Q: What does HSE06 on r2SCAN geometries give for an O atom (bonded to 1 In and 2 Ga; 3.35 Å from the defect) at interstitial H (charge +1; as a hydroxyl; nearest metals In at 2.7 Å, In at 2.7 Å, In at 2.7 Å, Ga at 3.0 Å and In at 3.3 Å) in amorphous In-Ga-O with In:Ga = 1:1 (remark: such values missed their lab check; a learned potential made the glass)?
A: The ¹⁷O QCC (C_Q) is 4.90 MHz.

Q: What does DFT (PBEsol) give for diffusion of the Ti self-interstitial along the (113) twin boundary in C54 TiSi2 (with a the shortest axis and c the longest) (remark: not checked against measurements; a path might leave an antisite behind; may depend on the cell's width)?
A: The migration barrier along [11̄0] is 1.72 eV, the migration barrier in the plane, perpendicular to [11̄0] is 2.41 eV, the migration barrier along the easiest direction, referenced to bulk is 0.64 eV and the migration barrier in the easiest direction minus the bulk's, plus the segregation energy is -2.33 eV.

Q: What does r2SCAN+rVV10 give for one HF molecule on free-standing monolayer 1H-WSe2 with two Se vacancies, one in each face and as close as they can be (dissociated and chemisorbed) (remark: one such state, which may not be the lowest)?
A: The center-of-mass height h_COM measured from the sheet midplane is 1.20 Å, the in-plane distance from the molecule's centre of mass to the defect centre is 0.03 Å, the Bader charge of the molecule's atoms together is -1.12 e, the shortest H(molecule)–W(sheet) distance is 1.86 Å, the shortest F(molecule)–W(sheet) distance is 2.19 Å and the F-H distance between the molecule's formerly bonded atoms is 2.275 Å.

Task: estimate the HSE06 on r2SCAN+rVV10 geometries result for a free-standing (110) film of 6 cation layers cut from tetragonal (P42/nmc) Hf0.5Zr0.5O2 (indexed on a 3.6 × 3.6 × 5.2 Å cell, Hf and Zr in alternate planes, with 3 H2O taken up on each face per 26 Å² cell) (remark: not checked against measurements; some molecules are loosely bound and turn easily; sensitive to the arrangement of H; the k-mesh can miss a band edge).
Answer: EA (bulk band edge, higher-vacuum-level surface) 1.15 eV and depth of the bulk conduction band minimum below vacuum on the lower-vacuum-level side 0.83 eV

Q: What does DFT (PBEsol) give for H on O's site in a stack of orthorhombic Hf0.5Zr0.5O2 between W(001) electrodes with 6.0 more O per nm² (mixed W/Zr site (1 W, 2 Zr), 1.2 Å from the electrode's outermost plane at interface 1, 7.5×10¹³ cm⁻²) (remark: one site in one model; the defect moves or rebonds away from this site; includes another atom's leaving its site)?
A: The Bader electrons gained by the electrode from the defect is 0.45 and the Bader partial charge of H is -0.46 e.

Task: estimate the DFT (PBEsol) result for migration of the iridium vacancy in Ir (path: a nearest-neighbour hop) (remark: this method missed its lab check).
Answer: ΔP_min, lowest principal value of the transition-state elastic dipole tensor less the orientational average of the ground-state one (P > 0 for expansion) -1.9 eV, middle eigenvalue of ΔP = P_saddle − ⟨P_ground state⟩, with ⟨ ⟩ the average over orientations (positive for lattice expansion) 5.3 eV and maximum eigenvalue of the elastic dipole difference P_saddle − ⟨Pgs⟩, with ⟨ ⟩ the average over orientations (positive = expansive) 20.4 eV

Task: estimate the DFT (PBEsol) result for OsSc₃C₄ [Immm] (r2SCAN-relaxed structure, a < b < c).
Answer: G/A (ballistic) across (001) 0.204 ×10¹⁵ S/m², G/A (ballistic) across (100) 0.322 ×10¹⁵ S/m², G/A (ballistic) across (010) 0.665 ×10¹⁵ S/m², G/A (ballistic) across (110) 0.480 ×10¹⁵ S/m², G/A (ballistic) across (101) 0.321 ×10¹⁵ S/m² and G/A (ballistic) across (011) 0.631 ×10¹⁵ S/m²

Q: What does B2GP-PLYP-D3(BJ)//ωB97X-D3(BJ) give for the dipolar dissociation (DD) channel e⁻ + B(CF₃)Cl₂ → Cl⁻ + [B(CF₃)Cl]⁺ + e⁻ (gas phase) (remark: not checked against measurements)?
A: The thermochemical threshold at 0 K is 9.81 eV.

Task: estimate the r2SCAN meta-GGA result for an O atom (bonded to 1 In, 1 Ga and 1 Zn; 3.44 Å from the defect) at an O vacancy (charge 0; the missing O was bonded to 1 Ga and 2 Zn; nearest metals Zn at 1.8 Å, Zn at 2.4 Å, Ga at 3.5 Å, Zn at 3.6 Å and Zn at 3.6 Å) in a-InGaZnO₄ (remark: not checked against measurements; a learned potential made the glass; it may ionize in a larger cell; includes a lasting rearrangement of the glass; with the core hole its sign may differ).
Answer: initial-state O 1s core-level binding energy shift relative to the O average in the defect-free film -0.09 eV and defect-induced initial-state shift in the O 1s binding energy of the same atom -0.11 eV

Task: estimate the RPBE + transition-state theory with r2SCAN vibrations result for Mo_Si–V_Si defect complex in Mo₅Si₃ [I4/mcm] (remark: the same calculation in r2SCAN missed its lab check on diffusion in compounds; a lower path may exist).
Answer: log10 D_defect (cm²/s) at 300 °C, in-plane (⊥ c) -34.8

Task: estimate the r2SCAN meta-GGA result for an interstitial O₂ molecule in amorphous In-Ga-Zn oxide (In:Ga:Zn = 10:1:1) (EF at the CBM, relative to O₂ gas) (remark: a learned potential made the glass; not checked against measurements, and a related check on crystals missed; without dispersion).
Answer: σ(E_f) across void-adjacent sites for q = 0 0.38 eV, σ(E_f) across void-adjacent sites for q = -1 0.21 eV and σ(E_f) across void-adjacent sites for q = -2 0.36 eV

Q: What does r2SCAN+rVV10//rev-vdW-DF2 give for the reaction (CH3)3CNH2* → (CH3)3CNH* + H* on Si-terminated hexagonal MoSi2(10-11) (remark: not checked against measurements)?
A: The energy of reaction with all species adsorbed separately is -0.66 eV.

Task: estimate the CCSD(T) with measured sublimation enthalpies result for the reaction MoCl5(g) + 5/2 HCOOH(g) → Mo(s) + 5/2 CO2(g) + 5 HCl(g).
Answer: enthalpy of reaction at 298 K -1.34 eV

Q: What does BEEF-vdW on rescaled rev-vdW-DF2 geometries give for As in place of one Pt atom 4.0 Å below the Si-terminated PtSi(011) surface (axes b < a < c) (remark: the same calculation in rev-vdW-DF2 missed its lab check on pure metals)?
A: The substitutional incorporation energy (As source: gaseous AsH₃ minus 3/2 H₂, Pt sink: crystalline Pt) is 2.38 eV.

Q: What does ωB97M-V/SMD//B3LYP-D4 give for the second transition state in the aqueous cleavage of the Si-O bond of Si(CH2NH2)(OH)2-OSiH3 (a cluster model of a low-k film or a silane's monolayer) by water (helped by H3PO4) (3 further explicit waters, etchant at 1 mol/L, associative path; at this point: H transfer)?
A: The WBI of the Si–O bond to the leaving group is 0.52, the intrinsic atomic orbital partial charge on the central silicon atom is 1.77 e and the leaving O atom charge (IAO) is -0.99 e.

Q: What does a collision-limit estimate on ωB97M-V//PBE0-D3(BJ) give for the gas-phase reaction Ag(MeCp) → Ag + MeCp (remark: not checked against measurements)?
A: The common logarithm of an upper bound on the high-pressure-limit rate constant in s⁻¹ at 200 °C is 0.9, the common logarithm of an upper bound on the high-pressure-limit rate constant in s⁻¹ at 300 °C is 3.6 and the common logarithm of an upper bound on the high-pressure-limit rate constant in s⁻¹ at 400 °C is 5.5.

Q: What does ωB97M-V/SMD//B3LYP-D4 with 12 explicit outer waters plus a DLPNO-CCSD(T) correction found without them give for the aqueous equilibrium [Cu(C3H4N2)(H2O)3]⁺ ⇌ [Cu(C3H4N2)(OH)] + 2 H2O + H⁺ (ligand, in any protonation state: pyrazole) (remark: the same calculation in ωB97M-V/SMD missed its lab check; the method's mean absolute error on like measurements is 1.9 log units)?
A: The pK_a at 25 °C is 6.8.

Q: What does r2SCAN meta-GGA give for a freestanding 3.04-nm-thick (110)-oriented thin film of AlNi [Pm3̄m] (slab of 15 atomic layers, ordered O adlayer (8.6 atoms/nm²) on the top surface)?
A: The O height above the topmost atom of the film is 0.80 Å, the shortest O(ads)–Al interatomic distance is 1.77 Å and the shortest O(ads)–Ni interatomic distance is 1.94 Å.

Task: estimate the LAK on r2SCAN geometries result for an O atom (bonded to 3 In and 1 Zn; 3.60 Å from the defect) at interstitial H (charge -1; as a hydroxyl; nearest metals Zn at 2.6 Å, In at 2.6 Å, Zn at 3.0 Å, In at 3.0 Å and In at 3.2 Å) in amorphous oxide with a metal composition of In:Ga:Zn = 5:1:3 (remark: such values missed their lab check; a learned potential made the glass; it may ionize in a larger cell; metals trap two of the electrons, and in HSE06 such forms are almost never as stable as charge +1; includes a lasting rearrangement of the glass).
Answer: ¹⁷O QCC (C_Q) 2.39 MHz

Task: estimate the r2SCAN+rVV10 on rescaled PBEsol geometries result for the ledge along [001] on the (110)-oriented surface of Ag [Fm3̄m] (one atomic layer in height, derived from (650) without reconstruction, steps separated by terraces of width 15.8 Å) (remark: rough, as it depends on the slab's thickness; such dipoles came out smaller than the few measured ones).
Answer: step dipole moment per repeat unit (positive when it reduces the work function) 0.072 D

Task: estimate the r2SCAN+rVV10 result for BH₃ on clean RuAl(110) (molecular adsorption, coverage 1.00 nm⁻²) (remark: partly dissociated, with a bond stretched by over 18%).
Answer: surface deformation energy 0.10 eV, adsorbate distortion energy 2.13 eV, E_int between the deformed adsorbate and surface -5.14 eV, ΔEc,nl on adsorption (nonlocal dispersion term) -0.18 eV, change in vibrational zero-point energy (ZPE) due to adsorption 0.00 eV and highest harmonic vibrational frequency of the adsorbate 2527 cm^-1

Q: What does optB88-vdW//rev-vdW-DF2 give for the reaction HF* + O* → OH* + F* on Al-terminated θ-CuAl2(001) (remark: the same calculation in rev-vdW-DF2 missed its lab check; a lower minimum lies just before the saddle)?
A: The activation energy relative to the separately adsorbed reactants is 0.44 eV.

Task: estimate the r2SCAN+rVV10//rev-vdW-DF2 result for H₂ on Ru/Si-terminated RuSi(110) (CsCl prototype) (remark: the same calculation in rev-vdW-DF2 missed its lab check on binding energies).
Answer: adsorption free energy in the harmonic approximation at 200 °C and 10 Pa 0.50 eV, adsorption free energy in the harmonic approximation at 300 °C and 10 Pa 0.70 eV and adsorption free energy in the harmonic approximation at 400 °C and 10 Pa 0.90 eV

Q: What does rev-vdW-DF2//r2SCAN+rVV10 give for the reaction MoCl5 → MoCl4* + Cl* at a full inhibitor layer of acetylacetone (enol) (bound by Hacac → C5H7O2* + ½ H2; 2.5 per nm²), less one molecule per cell, on bare ruthenium(0001) (1.57 nm² of surface per supercell) (remark: not checked against measurements; its electronic state is in doubt)?
A: The apparent activation energy relative to the separated reactants is -4.10 eV and the change in transition-state energy due to the inhibitor (inhibited − uninhibited, most favorable site on each) is 0.98 eV.